(11-20) Zr2HfN surface (R-3m, #166), thickness t = 4.8 Å | HLE17 | electron work function 3.36 eV
(001) W2TaZrC4 surface (P2_1/m, #11), thickness t = 9.0 Å | r²SCAN+SOC | electron work function 3.27 eV
(010) In4Au5Co surface (Cm, #8), thickness t = 8.8 Å | GGA-PBEsol | electron work function 4.54 eV
(110) ZnAu4Mg3 surface (P4/mmm, #123), thickness t = 4.6 Å | r²SCAN | electron work function 4.11 eV
(001) ScY4La4 surface (I4/mmm, #139), thickness t = 5.1 Å | r²SCAN+SOC | electron work function 2.72 eV
(110) Al4Ni2PtCo surface (P4mm, #99), thickness t = 8.1 Å | r²SCAN | electron work function 4.88 eV
(001) Zr8CN2 surface (C2/m, #12), thickness t = 9.7 Å | GGA-PBEsol | electron work function 4.01 eV
(100) BiTi2 surface (I4/mmm, #139), thickness t = 10.2 Å | GGA-PBEsol | electron work function 4.07 eV
(010) Al8CuRh2 surface (C2/m, #12), thickness t = 20.4 Å | r²SCAN | electron work function 4.40 eV
(11-20) Mn6CN2 surface (P-31m, #162), thickness t = 7.1 Å | HSE (remark: doubtful) | electron work function 3.24 eV
ZrCuGeAs (P4/nmm), (100) surface, 3.7 Å film | DFT-LDA | electron work function 4.82 eV
La3BiS2 (P-3m1), (11-20) surface, 4.3 Å film | GGA-PBEsol | electron work function 2.76 eV
(001) RuMoV surface (P4/nmm, #129), thickness t = 9.2 Å | GGA-PBEsol | electron work function 4.20 eV
(110) ZnCr4V5 surface (P4/mmm, #123), thickness t = 8.2 Å | EV93 | electron work function 4.29 eV
(10-11) Sn4Co3 surface (R-3m, #166), thickness t = 10.3 Å | DFT-LDA | electron work function 4.55 eV
(110) ZrHfCSi surface (P4/mmm, #123), thickness t = 12.5 Å | MS-B86bl | electron work function 4.43 eV
(100) Ag3Au2 surface (Fdd2, #43), thickness t = 9.7 Å | r²SCAN+SOC | electron work function 4.72 eV
(101) NbSiSb surface (P4/nmm, #129), thickness t = 13.3 Å | r²SCAN+SOC | electron work function 4.79 eV
V3PdCu (I4mm), (110) surface, 4.2 Å film | GGA-PBEsol | electron work function 4.59 eV
Mo2S3Te, Re substituting for Mo (next to 4 S and 2 Te) in a sheet, sublattice concentration 1/12 | r²SCAN+rVV10 (remark: doubtful) | electron work function 4.74 eV
(100) Al2Au8Mg surface (C2/m, #12), thickness t = 13.8 Å | HSE | electron work function 4.56 eV
PdCu4Zn5, (110) film, about 8 Å thick | r²SCAN | electron work function 4.71 eV
(001) RhMg2Sr surface (Cmcm, #63), thickness t = 16.0 Å | GGA-PBEsol | electron work function 3.32 eV
Nb4AuSiC2 (P-6m2), (11-20) surface, 6.3 Å film | r²SCAN | electron work function 3.71 eV
(11-20) GaZnAg2Ca4 surface (R-3m, #166), thickness t = 12.8 Å | r²SCAN+D3(BJ)+SOC | electron work function 3.08 eV
Ni5AsTe2 (I4/mmm), sheet, 3 layers | optB88-vdW | electron work function 4.26 eV
niobium (Nb) (P6_3/mmc, #194), (10-10) slab, thickness t = 9.4 Å | GGA-PBEsol | electron work function 4.16 eV; vs measured: Nb (Im-3m): work function = 3.96 eV (thermionic emission)
HfPdCuIn (F-43m), (110) surface, 11.3 Å film | TM | electron work function 4.34 eV
(110) In2GeSTe2 surface (I4mm, #107), thickness t = 5.9 Å | SG4 | electron work function 3.97 eV
Ni4PtFeMn4, film with its surfaces parallel to the (110) planes, thickness: approx. 9 Å, indexing: ordered cell, substitution: Cr for outermost Mn | r²SCAN | electron work function 4.15 eV
(110) MoTa3 surface (Imma, #74), thickness t = 7.9 Å | BEEF-vdW | electron work function 4.19 eV
(100) GaZnAu2Sr surface (I-4m2, #119), thickness t = 12.9 Å | HSE | electron work function 3.56 eV